Calculated properties

DFT (r2SCAN) run on Rb3OsH7 (P42/mnm) finished: mean Bader basin volume (Rb) = 29.8 Å³, mean Bader basin volume (Os) = 19.3 Å³, mean Bader basin volume (H) = 10.5 Å³
r2SCAN+rVV10 run on In15SnBi4 (P4/mmm) finished: mean Bader basin volume (In) = 25.9 Å³, mean Bader basin volume (Sn) = 28.4 Å³, mean Bader basin volume (Bi) = 31.9 Å³
DFT (r2SCAN) run on K3Ag2O4 (Cmcm) finished: mean Bader basin volume (K) = 20.3 Å³, mean Bader basin volume (Ag) = 20.3 Å³, mean Bader basin volume (O) = 16.2 Å³
DFT (r2SCAN) run on ordered Ba0.5Ca0.5ZrO3 (P4/mmm) finished: mean Bader basin volume (Ba) = 22.7 Å³, mean Bader basin volume (Ca) = 13.9 Å³, mean Bader basin volume (Zr) = 9.6 Å³, mean Bader basin volume (O) = 14.6 Å³
r2SCAN+rVV10 run on CsZn2Br5 (P21/m) finished: mean Bader basin volume (Cs) = 38.8 Å³, mean Bader basin volume (Zn) = 13.8 Å³, mean Bader basin volume (Br) = 37.7 Å³
DFT (r2SCAN) run on Fe3Co (P4/mmm) finished: mean Bader basin volume (Fe) = 11.3 Å³, mean Bader basin volume (Co) = 12.0 Å³
DFT (r2SCAN) run on Rb4BaGe3O9 (C2) finished: mean Bader basin volume (Rb) = 25.8 Å³, mean Bader basin volume (Ba) = 24.7 Å³, mean Bader basin volume (Ge) = 8.4 Å³, mean Bader basin volume (O) = 17.8 Å³
DFT (r2SCAN) run on VCrRuSi (F-43m) finished: mean Bader basin volume (V) = 9.4 Å³, mean Bader basin volume (Cr) = 10.8 Å³, mean Bader basin volume (Ru) = 16.9 Å³, mean Bader basin volume (Si) = 12.9 Å³